Calculated properties

We ran r²SCAN+rVV10 on a-As<sub>39</sub>Ge<sub>26</sub>S<sub>35</sub> (remark: a learned potential made the glass; its conductivities tend to be high) and found that its amorphous limit of thermal conductivity (Cahill–Pohl) at room temperature is 0.41 W/(m·K), its Cahill–Pohl κ<sub>min</sub> in the high-temperature limit is 0.42 W/(m·K), its P-wave velocity V<sub>P</sub> is 3.08 km/s and its shear-wave velocity V<sub>S</sub> is 1.74 km/s.
When amorphous 70.7ZrO<sub>2</sub>-22Ta<sub>2</sub>O<sub>5</sub>-7.3TiO<sub>2</sub> (mol%) is calculated with r²SCAN+rVV10 (remark: a learned potential made the glass), the amorphous limit of thermal conductivity (Cahill–Pohl) at room temperature is 0.94 W/(m·K), the Cahill–Pohl κ<sub>min</sub> in the high-temperature limit is 1.0 W/(m·K), the P-wave velocity V<sub>P</sub> is 4.99 km/s and the shear-wave velocity V<sub>S</sub> is 2.64 km/s.
When amorphous As28Ga12Ge11Se49 is calculated with r²SCAN+rVV10 (remark: a learned potential made the glass; its conductivities tend to be high), the amorphous limit of thermal conductivity (Cahill–Pohl) at room temperature is 0.34 W/(m·K), the Cahill–Pohl κ<sub>min</sub> in the high-temperature limit is 0.35 W/(m·K), the P-wave velocity V<sub>P</sub> is 2.71 km/s and the shear-wave velocity V<sub>S</sub> is 1.50 km/s.
When amorphous Si67Zr18Al15 oxide is calculated with r²SCAN+rVV10 (remark: a learned potential made the glass), the amorphous limit of thermal conductivity (Cahill–Pohl) at room temperature is 0.98 W/(m·K), the Cahill–Pohl κ<sub>min</sub> in the high-temperature limit is 1.1 W/(m·K), the P-wave velocity V<sub>P</sub> is 5.34 km/s and the shear-wave velocity V<sub>S</sub> is 3.19 km/s.
We ran r²SCAN+rVV10 on amorphous La59Ta31Zr5Te5 oxide (remark: a learned potential made the glass) and found that its amorphous limit of thermal conductivity (Cahill–Pohl) at room temperature is 0.73 W/(m·K), its Cahill–Pohl κ<sub>min</sub> in the high-temperature limit is 0.79 W/(m·K), its P-wave velocity V<sub>P</sub> is 4.31 km/s and its shear-wave velocity V<sub>S</sub> is 2.19 km/s.
We ran r²SCAN+rVV10 on amorphous 54.9Al<sub>2</sub>O<sub>3</sub>-13.3Y<sub>2</sub>O<sub>3</sub>-23ZrO<sub>2</sub>-8.8La<sub>2</sub>O<sub>3</sub> (mol%) (remark: a learned potential made the glass) and found that its amorphous limit of thermal conductivity (Cahill–Pohl) at room temperature is 1.1 W/(m·K), its Cahill–Pohl κ<sub>min</sub> in the high-temperature limit is 1.3 W/(m·K), its P-wave velocity V<sub>P</sub> is 6.12 km/s and its shear-wave velocity V<sub>S</sub> is 3.25 km/s.
We ran r²SCAN+rVV10 on a-Si<sub>54</sub>N<sub>12</sub>H<sub>34</sub> (2.168 g/cm3) (remark: a learned potential made the glass) and found that its amorphous limit of thermal conductivity (Cahill–Pohl) at room temperature is 1.2 W/(m·K), its Cahill–Pohl κ<sub>min</sub> in the high-temperature limit is 1.5 W/(m·K), its P-wave velocity V<sub>P</sub> is 7.21 km/s and its shear-wave velocity V<sub>S</sub> is 4.02 km/s.
When a-Si<sub>0.95</sub>Al<sub>0.05</sub>O<sub>1.136</sub>N<sub>0.559</sub> is calculated with r²SCAN+rVV10 (remark: a learned potential made the glass), the amorphous limit of thermal conductivity (Cahill–Pohl) at room temperature is 1.3 W/(m·K), the Cahill–Pohl κ<sub>min</sub> in the high-temperature limit is 1.6 W/(m·K), the P-wave velocity V<sub>P</sub> is 7.49 km/s and the shear-wave velocity V<sub>S</sub> is 4.39 km/s.